Calculations on Pb2CGe [R3m] with PBE (remark: without LO-TO splitting) yield a highest phonon wavenumber at q = 0 (without LO–TO splitting) of 425 cm-1.
Calculations on TiV4Si3 [I4/mcm, no. 140] ((001) biaxial strain, ε = -1.2%) with LDA yield an energy difference ΔE with respect to the unstrained lattice of 5.473 meV per atom and a mean in-plane stress σ∥ (positive = tensile) of -5.594 GPa.